{"compound": "the gas-phase protolysis Al(C2H5)3 + CH3OH → Al(C2H5)2(CH3O) + C2H6", "method": "PBE0-D3(BJ)//ωB97X-D3(BJ)", "enthalpy of reaction at 298 K [kJ mol⁻¹]": -147.0}
{"compound": "vapor-phase ligand metathesis of NbF5 with SiH(CH3)3 giving NbHF4 and SiF(CH3)3", "method": "CCSD(T)//ωB97X-D3(BJ)", "remark": "not checked against measurements", "enthalpy of reaction at 298 K [kJ mol⁻¹]": 5.0}
{"compound": "gas-phase reaction Nb(N(CH3)2)5 → Nb(N(CH3)2)4 + N(CH3)2", "method": "r²SCAN-D4//PBE0-D3(BJ)", "remark": "not checked against measurements", "reaction enthalpy at 298 K [kJ mol⁻¹]": 212.8}
{"compound": "the gas-phase oxidative addition RhCp(CO) + HCl → RhHCpCl(CO)", "method": "PBE0-D3(BJ)//ωB97X-D3(BJ)", "remark": "the same calculation in ωB97M-V missed its lab check on transition metals' reaction enthalpies", "enthalpy of reaction at 298 K [kJ mol⁻¹]": -156.8}